Computed values

When a neutral Y atom on Al's site in AlN (000-1) surface, H-covered (0.75 ML H (per top-layer atom), cell area 1.00 nm²) is calculated with RPBE//r2SCAN+rVV10 (remark: r2SCAN+rVV10 missed its lab check; includes a rearrangement of the surface), the segregation energy from the sixth atomic layer to the fourth atomic layer (negative if favourable) is -0.30 eV.

When a neutral P atom on N's site in AlN (0001) surface, H-covered (0.75 ML H (per top-layer atom), cell area 1.00 nm²) is calculated with RPBE//r2SCAN+rVV10 (remark: r2SCAN+rVV10 missed its lab check), the segregation energy from the sixth atomic layer to the fourth atomic layer (negative if favourable) is -0.54 eV.

We ran rev-vdW-DF2//r2SCAN+rVV10 on a neutral As atom on N's site in clean InN(0001)-2×2 with In adatoms (1.30 nm² cell) (remark: r2SCAN+rVV10 missed its lab check; includes a rearrangement of the surface) and found that its segregation energy from layer 6 to layer 4, negative if favorable is -0.30 eV.